Simulation summary

[r2SCAN molecular dynamics] reconstructed amorphous SiO2 surface with free OH, with 5.5 HF/nm² added, recoil ejection of SiF2(OH) from the surface, SiF2(OH) with 1 Si-O bond to the surface given 14.24 eV of translational energy straight out along the normal, its Si starting 1.40 Å under the highest atom, single run in a 1.45 nm² cell at 0 K (remark: a learned potential made the glass): atomic-sphere magnetic moment of the SiF2(OH) group at t = 10.3 fs = 0.00 μ_B, atomic-sphere magnetic moment of the SiF2(OH) group at t = 19.3 fs = 0.00 μ_B, atomic-sphere magnetic moment of the SiF2(OH) group at t = 31.3 fs = 0.00 μ_B, atomic-sphere magnetic moment of the SiF2(OH) group at t = 44.8 fs = 0.00 μ_B, atomic-sphere magnetic moment of the SiF2(OH) group at t = 62.8 fs = 0.00 μ_B, atomic-sphere magnetic moment of the SiF2(OH) group at t = 91.3 fs = 0.00 μ_B